Computed values

Tutton salt Rb2Cu(SO4)2·6H2O by r2SCAN meta-GGA → bulk over shear modulus 2.66, longitudinal sound speed 3.94 km/s, transverse sound speed 1.97 km/s, mean sound speed 2.21 km/s, Debye temperature 297 K, minimum lattice thermal conductivity 0.89 W/(m K)
InTi4Te8 (R-3m) by r²SCAN+rVV10 (remark: metallic, and in good metals electrons carry most of the heat) → bulk over shear modulus 1.26, longitudinal sound speed 3.01 km/s, transverse sound speed 1.87 km/s, mean sound speed 2.06 km/s, Debye temperature 198 K, minimum lattice thermal conductivity 0.39 W/(m K)
Pd2PtBi4 (R-3m) by r2SCAN meta-GGA (remark: metallic, and in good metals electrons carry most of the heat) → bulk over shear modulus 4.90, longitudinal sound speed 3.14 km/s, transverse sound speed 1.26 km/s, mean sound speed 1.42 km/s, Debye temperature 146 K, minimum lattice thermal conductivity 0.38 W/(m K)
PuZn2 (Fd-3m) by r2SCAN meta-GGA (remark: metallic, and in good metals electrons carry most of the heat) → bulk over shear modulus 1.70, longitudinal sound speed 3.36 km/s, transverse sound speed 1.93 km/s, mean sound speed 2.14 km/s, Debye temperature 240 K, minimum lattice thermal conductivity 0.57 W/(m K)